Formula	Symmetry	System	Functional	Result
CoPdNi2	P-6m2	-	EAM (force field)	bulk modulus K 152 GPa
TiS2I2	C2/m	2D sheet, 3 layers	r2SCAN+D3(BJ)	average nearest-neighbor distance 2.434 Å; z_max − z_min of the atomic positions 17.58 Å; average interlayer spacing 6.869 Å
SnSi4C	Imm2	-	DFT-PBEsol	N(E) within ~0.2 eV of E_F 0.243 states/eV per atom
Sr8Ag	I4/mmm	(100) surface, 13.7 Å film	DFT-HSE06	calculated E_g 0.0 eV